{"formula": "YSc2UO6", "sg": "Pmc21", "xc": "r2SCAN+U", "largest atomic magnetic moment [μ_B]": 2.33, "μ_0M_s [T]": 0.00, "E(lowest non-FM order) − E(FM) [meV per magnetic atom]": -9}
{"formula": "BaReO3", "sg": "P63/mmc", "xc": "r²SCAN", "largest atomic magnetic moment [μ_B]": 0.97, "μ_0M_s [T]": 0.00, "E(lowest non-FM order) − E(FM) [meV per magnetic atom]": -274}